DFT results

## LiPbIrF6 [R3]
DFT-r2SCAN results
formation energy: -2.23 eV/atom

## rhombohedral potassium hexafluoroplatinate(V) (KPtF6) [R-3]
DFT-r2SCAN results
volume: 14.4 Å³/atom